At the rev-vdW-DF2//r2SCAN+rVV10 level, the reaction [C5H7N2]* + Mo(CO)6 → [C5H7N2]Mo(CO)5* + CO at a full inhibitor layer of 1,3-dimethylimidazol-2-ylidene (bound by IMe → C5H7N2* + ½ H2; 3.4 per nm²) on bare TiN(100) slab (slab cell with a surface area of 1.78 nm²) (remark: not checked against measurements; from a constrained structure, not a true saddle) shows a ΔETS (vs. separated reactants) of 2.75 eV.